[HSE06 hybrid DFT] MnCo (Pmma, #51), under 4 GPa: softest optical mode frequency at q = 0 (negative if unstable) = 164.7 cm^-1
[r2SCAN+rVV10] Ni5SbTe2 (I4/mmm, #139): softest optical mode frequency at q = 0 (negative if unstable) = 69.30 cm^-1
[rVV10] BiInSb2S6 (Cm), at 2 GPa: softest optical mode frequency at q = 0 (negative if unstable) = 51.64 cm^-1
[r2SCAN meta-GGA] TiNH (F-43m, #216), under +4.5% shear between [001] and [110]: softest optical mode frequency at q = 0 (negative if unstable) = 189.1 cm^-1
[DFT (PBEsol)] NaLa2RbTe4 (P2/m): softest optical mode frequency at q = 0 (negative if unstable) = 39.44 cm^-1, average electronic part of the relative permittivity = 6.707, direction-averaged n(0) = 2.590
[r2SCAN meta-GGA] MgCdPbZnSe4 (I-4, #82), uniaxial [110] strain of -1%: softest optical mode frequency at q = 0 (negative if unstable) = 40.96 cm^-1, average electronic part of the relative permittivity = 6.284, direction-averaged n(0) = 2.507
[DFT (PBEsol)] LaScAuSi2 (I-4m2): softest optical mode frequency at q = 0 (negative if unstable) = 88.47 cm^-1, phonon-limited in-plane resistivity ρab at room temperature = 81.76 μΩ cm, c-axis ρe-ph at room temperature = 41.71 μΩ cm, λep = 0.411, electron mean free path (EMFP) at room temperature = 3.896 nm
[HSE06 hybrid DFT] α-Ti, uniaxial [11-20] strain of -0.5%: softest optical mode frequency at q = 0 (negative if unstable) = 63.44 cm^-1
[BEEF-vdW] MgZn2Se3 (P3m1, #156): softest optical mode frequency at q = 0 (negative if unstable) = 49.62 cm^-1
[HISS] tau-MnAl (P4/mmm), -1% uniaxial strain along [100] (remark: doubtful): softest optical mode frequency at q = 0 (negative if unstable) = 221.2 cm^-1
[CHGNet 0.3.0 (machine-learned potential)] Cu2HgSiS4 (Pc, #7), under +4.5% shear between [001] and [010]: softest optical mode frequency at q = 0 (negative if unstable) = 25.69 cm^-1
[r2SCAN meta-GGA] OsSi4P4 (P1, #1), uniaxial [010] strain of -1.5%: softest optical mode frequency at q = 0 (negative if unstable) = 191.1 cm^-1, average electronic part of the relative permittivity = 13.19, direction-averaged n(0) = 3.631
[HSE06 hybrid DFT] ordered In0.25Ga0.75P0.75Sb0.25 (P3m1, #156), at the lattice parameters of InGa3As3Sb: softest optical mode frequency at q = 0 (negative if unstable) = 49.10 cm^-1
[r2SCAN meta-GGA] TaZrC (P3m1, #156): softest optical mode frequency at q = 0 (negative if unstable) = 125.5 cm^-1
[r2SCAN meta-GGA] WAlO4 (C2/m, #12), under +4.5% shear between [100] and [010]: softest optical mode frequency at q = 0 (negative if unstable) = 156.2 cm^-1
[DFT (PBEsol)] InGaAl2N4 (R-3m), at 10 GPa: softest optical mode frequency at q = 0 (negative if unstable) = 115.1 cm^-1, mean κ_lat (T = 300 K) = 15.79 W m⁻¹ K⁻¹, κ_lat ⊥ c at room temperature = 17.86 W m⁻¹ K⁻¹, c-axis κ_lat at room temperature = 11.64 W m⁻¹ K⁻¹, lattice thermal conductivity (κxx + κyy + κzz)/3 at room temperature with one isotope per element = 15.87 W m⁻¹ K⁻¹